1. hydroxylated α-cristobalite SiO$_{2}$(101) with 4.9 single silanols per nm², reaction Hf-O-H* + Zr(NMe2)4 → Hf-O-Zr(NMe2)3* + HNMe2 (next cycle's ligand exchange; following O-H* + HfCl4 → O-HfCl3* + HCl and then O-HfCl3* + H2O → O-HfCl2(OH)* + HCl and then O-HfCl2(OH)* + H2O → O-HfCl(OH)2* + HCl and then O-HfCl(OH)2* + H2O → O-Hf(OH)3* + HCl; the grafted Hf is bonded to one O and one OH of the surface), 1.63 nm² simulation cell: rev-vdW-DF2//r2SCAN+rVV10 (remark: not checked against measurements) E$_{ads}$ before reaction (negative = bound) -1.81 eV, reaction energy after desorption of the gaseous product, relative to the separated reactants -1.37 eV, energy change from the separated reactants to the separated products, at the energetically preferred site found -1.57 eV, reaction energy ΔE, separated reactants → adsorbed products (before desorption) -2.62 eV, desorption energy of the gas-phase product 1.25 eV
2. bare Si(100)-p(2×2), buckled-dimer reconstruction, reaction MoO2Cl2 → MoO2Cl* + Cl* (dissociative adsorption), 1.18 nm² simulation cell: HSE06-D3(BJ)//r2SCAN+rVV10 (remark: not checked against measurements; a more strongly bound state lies off this path; an electron probably moves on adsorption; the surface has already gained unpaired spins) E$_{ads}$ before reaction (negative = bound) -2.92 eV